DFT results

Compound, System, Method, Remark, a_iso(²⁷Al) [MHz], Axial part b of the aluminum-27 hyperfine interaction (A∥ = A_iso + 2b) [MHz]
wurtzite aluminium nitride, "Sc substitutional on Al adjacent to a N self-interstitial, charge +2, spin 1/2, about Cs symmetry, nucleus: Al with 4 N at 1.85 to 1.95 Å, 4.49 Å from the atom with the most spin, mean of 2 alike", r2SCAN on HSE06 geometries, the isotropic part lacks core polarization, 2.87, 0.54
alpha-aluminium oxide, "Ga substitutional on Al adjacent to a Si substitutional on Al, charge 0, spin 1/2, about C3 symmetry, nucleus: Al with 6 O at 1.84 to 2.01 Å, 3.31 Å from the atom with the most spin, mean of 3 alike", PBEsol on HSE06 geometries, this charge is never the stable one; the isotropic part lacks core polarization, 9.58, 0.52